| formula | symmetry | case | theory | remark | result |
|---|---|---|---|---|---|
| monoclinic HfO₂ | P2₁/c, No. 14 | N atom occupying an O lattice site adjacent to a Ta atom occupying a Hf lattice site, on O bonded to 4 Hf at 2.20 Å on average, magnetization 1 μB per cell at charge -1 and 2 μB per cell at charge -2 | HSE06 | the pair isn't bound at some charges; such values missed their lab check | relaxation energy (charge -1, from the geometry of charge -2) 0.76 eV; Huang Rhys factor (charge -1, from the geometry of charge -2) 14; effective phonon energy (charge -1, along the -1/-2 configuration coordinate) 47 meV; relaxation energy (charge -2, from the geometry of charge -1) 0.67 eV; Huang Rhys factor (charge -2, from the geometry of charge -1) 12; effective phonon energy (charge -2, along the -1/-2 configuration coordinate) 43 meV |
| wurtzite AlN | P6₃mc, No. 186 | Co atom occupying an Al lattice site, total magnetic moment 3 μB for q = -1 and 2 μB for q = -2 | r2SCAN | such values missed their lab check | relaxation energy (charge -1, from the geometry of charge -2) 0.69 eV; Huang Rhys factor (charge -1, from the geometry of charge -2) 11; effective phonon energy (charge -1, along the -1/-2 configuration coordinate) 50 meV; relaxation energy (charge -2, from the geometry of charge -1) 0.58 eV; Huang Rhys factor (charge -2, from the geometry of charge -1) 11; effective phonon energy (charge -2, along the -1/-2 configuration coordinate) 43 meV |
| HfZrO₄ | Pc, No. 7 | Hf-site vacancy, M_tot = 0 μ_B at q = -2, M_tot = 1 μ_B at q = -3, metastable state at q = -3 | r2SCAN | one charge is never the lowest (negative U); from an extrapolated curve; such values missed their lab check | relaxation energy (charge -2, from the geometry of charge -3) 1.73 eV; relaxation energy (charge -3, from the geometry of charge -2) 4.11 eV |
| B4 ZnO | - | Ga atom occupying a Zn lattice site adjacent to an O-site vacancy, M_tot = 0 μ_B at q = +3, M_tot = 1 μ_B at q = +2, metastable state at q = +2 | DD-r²SCAN | one charge is never the lowest (negative U); the pair isn't bound at some charges; such values missed their lab check | relaxation energy (charge +3, from the geometry of charge +2) 1.27 eV; Huang Rhys factor (charge +3, from the geometry of charge +2) 73; effective phonon energy (charge +3, along the +3/+2 configuration coordinate) 15 meV; effective phonon energy (charge +2, along the +3/+2 configuration coordinate) 16 meV; emission width at 0 K (hole capture at charge +2) 0.43 eV |
| h-BN | P6₃/mmc, No. 194 | B on the N site, total magnetic moment 1 μB for q = +1 and 0 μB for q = 0 | r2SCAN | such values missed their lab check | relaxation energy (charge 0, from the geometry of charge +1) 1.27 eV |
| InGaZnO4 | P2/m | vacancy of In next to interstitial H, with its cations ordered, on the In site with 6 O neighbours at a mean 2.19 Å, net spin 1 μB at charge +1 and 0 μB at charge 0 | HISS | one charge is never the lowest (negative U); such values missed their lab check | relaxation energy (charge +1, from the geometry of charge 0) 1.62 eV; Huang Rhys factor (charge +1, from the geometry of charge 0) 49; effective phonon energy (charge +1, along the +1/0 configuration coordinate) 30 meV; relaxation energy (charge 0, from the geometry of charge +1) 1.69 eV; Huang Rhys factor (charge 0, from the geometry of charge +1) 50; effective phonon energy (charge 0, along the +1/0 configuration coordinate) 31 meV |
| zinc blende ZnTe | - | Cl atom occupying a Te lattice site, total magnetic moment 1 μB for q = 0 and 0 μB for q = -1 | DD-r²SCAN | one charge is never the lowest (negative U); from an extrapolated curve; such values missed their lab check | relaxation energy (charge -1, from the geometry of charge 0) 1.66 eV |
| ZrSiO₄ | I4₁/amd, No. 141 | interstitial H atom, M_tot = 1 μ_B at q = 0, M_tot = 0 μ_B at q = -1, metastable state at q = 0 | HSE06 | one charge is never the lowest (negative U); such values missed their lab check | relaxation energy (charge 0, from the geometry of charge -1) 1.94 eV; relaxation energy (charge -1, from the geometry of charge 0) 2.38 eV |